Calculated properties

compound, symmetry, system, functional, remark, result
GaAlN₂, R3m, -0.5% uniaxial strain along [11-20], PBEsol, -, atomic volume 11 Å^3/atom
EuC₂, I4/mmm, +3% biaxial strain in the (001) plane, PBEsol, -, (001) out-of-plane strain 0.093 %
SrMg4Sc, F-43m, +2.4% uniaxial strain along [110], r2SCAN+D3(BJ), -, N(E) within ~0.2 eV of E_F 0.738 states/eV per atom; energy relative to the unstrained structure 2.845 meV atom⁻¹; axial stress under uniaxial loading (tensile positive) 1.387 GPa
K₃RbAu₂Sb₂, Pm, -, r2SCAN, -, compression modulus 18 GPa
MgZn₂Cd₂Te₅, P1, -, LDA, doubtful: it includes the strain energy of another functional's geometry, formation energy -0.5 eV atom⁻¹
SrAg₅, P6/mmm, -1.5% biaxial strain in the (11-20) plane, LAK, -, N(E) within ~0.2 eV of E_F 0.417 states/eV per atom
ZrTiSi₂O₈, Immm, on the lattice of ZrTiGe2O8, GW (G0W0 from PBE), -, calculated bandgap energy 2.9 eV
CuPO2, I-42d, on the lattice of CuBO2, MACE-MPA-0 (machine-learned potential), -, min. optical phonon freq. at Γ (imag. as negative) -534.9 cm⁻¹